DFT (PBEsol) run on Mg5ZnO6 (space group Amm2), neutral oxygen vacancy (VO) (site 5 of 6), 48-atom supercell finished: computed maximum gap around the Fermi energy = 1.890 eV, computed HOMO-LUMO energy gap ΔE_HL = 1.890 eV
DFT (r2SCAN) run on Ti3Ta3Ru4Cu2 (space group P-3m1), neutral ruthenium vacancy (VRu) (8-fold site), 36-atom supercell finished: density of states within about 0.4 eV of the Fermi energy = 0.540 states/eV per atom